crystal; symmetry; system; functional; result
Li2HfBr6; P-31m; two-dimensional (2D) nanosheet, thickness of 2 layers; HSEsol; IP 8.1 eV
CsLiMoO4; P63; -; r2SCAN; ΔHf -2.3 eV/atom
Mg2Ga2Al3(100); C2/m; 14.2 Å thick layer; r2SCAN; "mean nearest-neighbour (NN) spacing 2.651 Å; slab thickness between the outermost nuclei 12.57 Å; shortest interatomic distance 2.488 Å"
La6RhCo2; P-31m; Zr_La center, 1-in-18 replacement; PET-OMat-S (machine-learned potential); energy of substitution 0.7 eV